Task: estimate the r²SCAN+rVV10 result for TaMnFe2Co4As4 [Pm, monoclinic].
Answer: total magnetic moment per atom 1.0 μB per atom